DFT results

InGaZnO4 (space group R3m) doped with 1.4×10²¹ cm⁻³ W on 11.1% of the Ga sites, crystal with separate Ga and Zn layers, neutral dopants in a periodic supercell, undoped r2SCAN lattice parameters, C_s site symmetry, without SOC by TASK on r²SCAN geometries (remark: not checked against measurements; another form is close in energy, and other methods may prefer it) => electron Fermi energy (E_F − E_c) from the unperturbed host band structure at the same carrier concentration 1.249 eV, rigid-band density of states at the Fermi level of the undoped host at the same electron concentration 2.1e+21 per eV per cm³
P-doped Ge (Fd-3m, 3.12 at.% substitutional P, 1.4×10²¹ cm⁻³), periodic dopants in charge state q = 0, undoped lattice parameters from r2SCAN, w/o SOC, CB edge taken as E_c(L) by r2SCAN meta-GGA (remark: not checked against measurements; the Fermi level is uncertain; the sampled k-points may miss some valleys) => E_F − E_C 0.527 eV
In-doped ZnO (P63mc, 6.25% of Zn sites substituted, 2.6×10²¹ cm⁻³), without spin-orbit coupling, periodic arrangement of neutral dopant atoms, undoped bulk r2SCAN cell dimensions by r2SCAN meta-GGA (remark: not checked against measurements) => E_F − E_C (undoped host with the same number of electrons in jellium) 1.785 eV
Zr-doped ZnO (P63mc, 2.78% of Zn sites substituted, 1.2×10²¹ cm⁻³), without spin-orbit coupling, periodic arrangement of neutral dopant atoms, undoped bulk r2SCAN cell dimensions by HSE06 on r²SCAN geometries (remark: not checked against measurements) => electron Fermi energy (E_F − E_c) from the unperturbed host band structure at the same carrier concentration 1.663 eV, rigid-band density of states at the Fermi level of the undoped host at the same electron concentration 2.9e+21 per eV per cm³
3C-SiC crystal (F-43m) with 1.8×10²¹ antimony atoms per cubic centimeter incorporated on 3.7% of its silicon sites, without spin-orbit coupling, periodic arrangement of neutral dopant atoms, undoped bulk r2SCAN cell dimensions by r2SCAN meta-GGA (remark: not checked against measurements) => E_F − E_C 0.707 eV
InAs:S (F-43m, N_S = 2.8×10²⁰ cm⁻³, 1.56% of As sites), neutral dopants in a periodic supercell, lattice constants fixed at the undoped r2SCAN+rVV10 values, without SOC by LAK on r²SCAN geometries (remark: not checked against measurements; the sampled k-points may miss some valleys) => E_F − E_C 1.080 eV
GaAs:Ge (F-43m, N_Ge = 3.4×10²⁰ cm⁻³, 1.56% of Ga sites), without spin-orbit coupling, periodic arrangement of neutral dopant atoms, undoped bulk r2SCAN cell dimensions by TASK on r²SCAN geometries (remark: not checked against measurements; the sampled k-points may miss some valleys) => E_F − E_C (undoped host with the same number of electrons in jellium) 0.538 eV
In2O3 (Ia-3) with Hf on 6.25% of the In sites (1.9×10²¹ cm⁻³), periodic array of neutral dopants, site beside 6 O, at the undoped r2SCAN lattice, site symmetry 2, no spin-orbit coupling by TASK on r²SCAN geometries (remark: not checked against measurements; another form is close in energy, and other methods may prefer it) => E_F − E_C 1.509 eV
heavily Sb-doped Si3Ge (P-4m2) with 2.08% substitution on the Si sublattice (7.5×10²⁰ cm⁻³), ordered alloy, periodic array of neutral dopants, site beside 2 Si and 2 Ge, at the undoped r2SCAN lattice, site symmetry mm2, no spin-orbit coupling by TASK on r²SCAN geometries (remark: not checked against measurements; another form is close in energy, and other methods may prefer it; the sampled k-points may miss some valleys) => E_F − E_C 0.455 eV
P42/mnm phase of SnO2 in which hydrogen substitutes for 1.56% of the oxygen atoms (8.6×10²⁰ dopants per cm³), without spin-orbit coupling, periodic arrangement of neutral dopant atoms, undoped bulk r2SCAN cell dimensions by HSE06 on r²SCAN geometries (remark: not checked against measurements) => electron Fermi energy (E_F − E_c) from the unperturbed host band structure at the same carrier concentration 1.130 eV, rigid-band density of states at the Fermi level of the undoped host at the same electron concentration 1.4e+21 per eV per cm³
Si-doped GaN (P63mc, 2.08% of Ga sites substituted, 9.2×10²⁰ cm⁻³), without spin-orbit coupling, periodic arrangement of neutral dopant atoms, undoped bulk r2SCAN cell dimensions by TASK on r²SCAN geometries (remark: not checked against measurements) => electron Fermi energy (E_F − E_c) from the unperturbed host band structure at the same carrier concentration 1.155 eV, rigid-band density of states at the Fermi level of the undoped host at the same electron concentration 1.6e+21 per eV per cm³
Ge (Fd-3m) with Bi on 1.56% of the Ge sites (6.8×10²⁰ cm⁻³), periodic array of neutral dopants, at the undoped r2SCAN lattice, no spin-orbit coupling, conduction band edge taken at L by r2SCAN meta-GGA (remark: not checked against measurements; the sampled k-points may miss some valleys) => E_F − E_C (undoped host with the same number of electrons in jellium) 0.410 eV
3C-SiC (space group F-43m) with 1.56% of the Si atoms replaced by As (7.6×10²⁰ cm⁻³), without spin-orbit coupling, periodic arrangement of neutral dopant atoms, undoped bulk r2SCAN cell dimensions by HSE06 on r²SCAN geometries (remark: not checked against measurements) => E_F − E_C 0.431 eV
R3m-structured InGaZnO4 with 7.7×10²⁰ F atoms per cubic centimeter in place of 1.56% of its O atoms, crystal with Ga and Zn in separate layers, periodic array of neutral dopants, site beside 1 Ga and 3 Zn, at the undoped r2SCAN lattice, site symmetry 3m, no spin-orbit coupling by TASK on r²SCAN geometries (remark: not checked against measurements; another form is close in energy, and other methods may prefer it) => E_F − E_C 0.916 eV
Ti-doped ZnO (P63mc, 2.78% of Zn sites substituted, 1.2×10²¹ cm⁻³), without spin-orbit coupling, periodic arrangement of neutral dopant atoms, undoped bulk r2SCAN cell dimensions by r2SCAN meta-GGA (remark: not checked against measurements) => electron Fermi energy (E_F − E_c) from the unperturbed host band structure at the same carrier concentration 1.677 eV, rigid-band density of states at the Fermi level of the undoped host at the same electron concentration 3.1e+21 per eV per cm³
3C-SiC crystal (F-43m) with 1.5×10²¹ tellurium atoms per cubic centimeter incorporated on 3.12% of its carbon sites, without spin-orbit coupling, periodic arrangement of neutral dopant atoms, undoped bulk r2SCAN cell dimensions by LAK on r²SCAN geometries (remark: not checked against measurements) => electron Fermi energy (E_F − E_c) from the unperturbed host band structure at the same carrier concentration 0.940 eV, rigid-band density of states at the Fermi level of the undoped host at the same electron concentration 5.6e+21 per eV per cm³